Simulation summary

According to r²SCAN, BaRh3Pb6 in Cmcm has a volume of 25.8 Å³/atom.